Calculated properties

## F-modified Al(110) (6.7 F nm⁻² added to the bare surface), recoil ejection of F from the surface, topmost F, bonded to 1 surface Al atom, initial velocity along the outward normal, 0.90 nm² supercell, T = 0 K
DFT (r2SCAN) results
length of its F-Al bond to the surface (before the kick): 1.64 Å
Bader charge of the kicked F (before the kick): -0.84 e
mean Bader charge of the Al bonded to it (before the kick): 2.53 e